Calculated properties

m-ZrO<sub>2</sub>, La atom occupying a Zr lattice site, charge +2, spin 3/2, about C1 symmetry, nucleus: Zr with 7 O at 2.03 to 2.33 Å, 9.43 Å from the atom with the most spin by PBEsol on HSE06 geometries (remark: a lower, rearranged state exists; the isotropic part lacks core polarization) -> ⁹¹Zr anisotropic hyperfine coupling constant b (A∥ = a + 2b) -1.53 MHz
zircon (ZrSiO<sub>4</sub>), Al atom occupying a Si lattice site next to a P atom occupying a Si lattice site, charge +1, spin 1/2, about Cs symmetry, nucleus: Zr with 8 O at 2.12 to 2.34 Å, 2.34 Å from the atom with the most spin by r2SCAN on HSE06 geometries (remark: the isotropic part lacks core polarization; in a test radical the isotropic part was over 25% off the all-electron value) -> ⁹¹Zr anisotropic hyperfine coupling constant b (A∥ = a + 2b) 0.44 MHz
HfZrO4 [Pc], C on O's site next to Ga on Hf's site, polar orthorhombic phase, Hf and Zr in alternate (001) planes, charge 0, spin 1/2, on the O site with 2 Hf and 1 Zr at a mean 2.11 Å, about C1 symmetry, nucleus: Zr with 7 O at 2.03 to 2.83 Å and 1 C at 2.31 Å, 2.31 Å from the atom with the most spin by r2SCAN on HSE06 geometries (remark: this charge is never the stable one; the isotropic part lacks core polarization; in a test radical the isotropic part was over 25% off the all-electron value) -> ⁹¹Zr anisotropic hyperfine coupling constant b (A∥ = a + 2b) -0.57 MHz